First-principles data

| Crystal | Space group | System | Method | Computed widest gap near the Fermi level [eV] | Computed gap between filled and empty levels [eV] |
|---|---|---|---|---|---|
| ordered Hf$_{0.25}$Zr$_{0.75}$O$_{2}$ | I$\bar{4}$2m, tetragonal | neutral antisite Hf on the Zr sublattice (HfZr) (site 2 of 2), 24-atom host supercell | HSE06@PBE | 6.222 | 6.222 |